compound, system, functional, remark, "reaction energy ΔEr per molecule inserted into the monolayer (from 3.92 to 4.58 molecules/nm², negative if downhill) [eV]", "reaction energy ΔEr per molecule inserted into the monolayer (from 4.58 to 5.49 molecules/nm², negative if downhill) [eV]"
clean Au(111), "ordered monolayer of the alkyne C10H18 (R-C≡CH → RCC* + ½ H2, R = octyl)", r2SCAN+rVV10 on rev-vdW-DF2 geometries, "not checked against measurements; without the herringbone reconstruction; a small difference, which magnifies errors", -0.4, -0.4